α-Sc (10-11)
functional: DFT-r2SCAN
work function Φ: 3.4 eV
experiment: Sc (hcp, P63/mmc): work function = 3.5 eV

YCo2Ge2 (103) in I4/mmm
functional: DFT-r2SCAN
work function Φ: 4.3 eV

PaHfTc2 (331) in Fm-3m
functional: r2SCAN+rVV10
work function Φ: 3.7 eV

BaPt2Zn9 (110) in I41/amd
functional: DFT-r2SCAN
work function Φ: 3.2 eV

La2InSb in Cmcm, (111) surface
functional: DFT-r2SCAN
work function Φ: 3.3 eV

NaAu2Sb2 (20-1) in C2/m
functional: r2SCAN+rVV10
work function Φ: 3.6 eV

Mo2BC (111) in Cmcm
functional: DFT-PBEsol
work function Φ: 4.6 eV

CrFe4 (001) in Fmmm
functional: DFT-r2SCAN
work function Φ: 4.8 eV

MgPd5Ag2 (114) in I4/mmm
functional: DFT-r2SCAN
work function Φ: 4.7 eV

MnAl3 (111) in I4/mmm
functional: DFT-r2SCAN
work function Φ: 4.2 eV

Zr5CSb3 (21-30) in P63/mcm
functional: DFT-r2SCAN
work function Φ: 4.1 eV

Ti3B2 (301) in P4/mbm
functional: DFT-r2SCAN
work function Φ: 3.7 eV

RbAu3Ga2 in Pnma, (111) surface
functional: DFT-r2SCAN
work function Φ: 3.4 eV

Ag2CuAsSe4 (102) in I-42m
functional: r2SCAN+rVV10
work function Φ: 5.5 eV

CaZnGa3 (110) in I4mm
functional: DFT-r2SCAN
work function Φ: 3.8 eV

La3Ga4Ge4 (103) in P2/m
functional: r2SCAN+rVV10
work function Φ: 3.8 eV

Zr6O (2-1-11) in P-31m
functional: DFT-r2SCAN
work function Φ: 3.7 eV

Nb3B2 (210) in P4/mbm
functional: DFT-r2SCAN
work function Φ: 4.4 eV
experiment: Nb3B2 (P4/mbm): work function = 3.3 eV (thermionic emission)

MnFe3Al4 (110) in P4/mmm
functional: DFT-r2SCAN
work function Φ: 4.5 eV

Bi3OTe3 (21-31) in P63/m
functional: r2SCAN+rVV10
work function Φ: 3.7 eV

Sc3SbS (010) in C2/c
functional: r2SCAN+rVV10
work function Φ: 3.9 eV

BaAu5 (20-21) in P6/mmm
functional: DFT-r2SCAN
work function Φ: 3.5 eV

Hf3Zr2N4 in C2/m, (31-2) surface
functional: DFT-r2SCAN
work function Φ: 2.7 eV

Fe4Rh3 in C2/m, (11-1) surface
functional: DFT-r2SCAN
work function Φ: 4.2 eV

Y5AuTe4 (310) in I4/m
functional: DFT-r2SCAN
work function Φ: 3.2 eV

NbO2 in P21/c, (011) surface
functional: DFT-r2SCAN
work function Φ: 3.7 eV

Hf5Sn2 (0001) in P-3m1
functional: DFT-r2SCAN
work function Φ: 3.5 eV

Sr2MgCu2 (011) in Immm
functional: r2SCAN+rVV10
work function Φ: 2.4 eV

TaMn in Pm-3m, (211) surface, no spin
functional: DFT-PBEsol
work function Φ: 4.0 eV

Y6InSi2 (110) in Immm
functional: DFT-r2SCAN
work function Φ: 3.6 eV

ScAg2Cd (211) in Fm-3m
functional: DFT-r2SCAN
work function Φ: 3.8 eV

Nb4Re (12-35) in R-3m
functional: DFT-r2SCAN
work function Φ: 3.8 eV